## LiAlSe2 (I-42d)
r2SCAN results
bulk modulus B: 41 GPa

## orthorhombic CrRh6Zn5 (#65)
r2SCAN results
theoretical density: 10.35 g/cm³
energy relative to competing phases: 2 meV/atom
atomisation energy per atom: 4.03 eV per atom
density of states at the Fermi energy: 0.46 per eV per atom

## orthorhombic Ba4BeN6Si2 (#70), spin polarization neglected
r²SCAN+rVV10 results
calculated minimum vertical gap between the valence and conduction bands: 1.96 eV

## orthorhombic Fe4Ge4Ho3 (#71)
r2SCAN results
remark: 4f levels left out
calculated bandgap energy: 0.00 eV

## orthorhombic Co2N (#58)
r2SCAN results
theoretical density: 7.97 g/cm³
energy relative to competing phases: 197 meV/atom
atomisation energy per atom: 4.56 eV per atom
density of states at the Fermi energy: 0.30 per eV per atom
experiment: density = 7.66 g/cm³ (X-ray density)

## BaAl4Se7 (Pc)
G₀W₀@r²SCAN, before the exciton results
calculated G₀W₀ quasiparticle gap (excitonic effects neglected): 4.29 eV

## rhombohedral NaScSe2 (#166)
r2SCAN results
net magnetic moment μ: 0.00 μB per atom

## BaCaTe4 (P4/nbm)
r2SCAN results
E_f: -1.32 eV per atom

## tetragonal KN3 (I4/mcm)
DD-RSH-CAM results
calculated DD-RSH-CAM direct–fundamental gap difference E_g,dir − E_g: 0.00 eV

## K2NaGaAs2 (Ibam)
r2SCAN results
bulk modulus B: 24 GPa

## SnGe7 (P-43m)
r2SCAN results
theoretical density: 5.34 g/cm³
energy relative to competing phases: 31 meV/atom
atomisation energy per atom: 3.76 eV per atom
density of states at the Fermi energy: 0.01 per eV per atom

## triclinic BaCl6Rb2 (#2)
r²SCAN+rVV10 results
E_f: -2.06 eV per atom

## monoclinic O5PW (#4)
r²SCAN+U+rVV10 results
theoretical density: 5.17 g/cm³
energy relative to competing phases: -12 meV/atom

## tetragonal Co4Fe3Ga (#123), (100) surface
r2SCAN results
surface energy: 2.50 J/m^2

## chi-Co3W, (10-10) surface
r2SCAN results
surface energy: 2.71 J/m^2

## cubic SnTi3 (#221)
PBEsol results
bulk modulus B: 123 GPa